Calculations on MnNi3Sn8 (space group P422) with BEEF-vdW (remark: doubtful: it includes the strain energy of another functional's geometry) yield a formation energy referenced to the I4/mcm phases of NiSn₂ and MnSn₂ of 7.724 meV/atom.